Computed values

r2SCAN+rVV10 predicts that trigonal Pb3SbTe2 (#164) has a spin polarization P of the electric current (P < 0 for minority spin) of 0.00 %, a root-mean-square Fermi speed ⟨v_F²⟩^(1/2) of 5.24 10⁵ m/s, a minimum plasma frequency over all directions of 3.78 eV, a ρλ of 16.6 10⁻¹⁶ Ω m², a ρ × λ (best axis) of 15.6 10⁻¹⁶ Ω m² and a highest ρλ among the transport axes of 18.9 10⁻¹⁶ Ω m².
r2SCAN predicts that In4Sn3 (R-3m) has a spin polarization P of the electric current (P < 0 for minority spin) of 0.00 %, a minimum plasma frequency over all directions of 8.09 eV, a free-carrier plasma frequency along the direction where it is highest of 8.87 eV, a ρλ of 9.0 10⁻¹⁶ Ω m², a ρ × λ (best axis) of 8.4 10⁻¹⁶ Ω m² and a highest ρλ among the transport axes of 10.7 10⁻¹⁶ Ω m².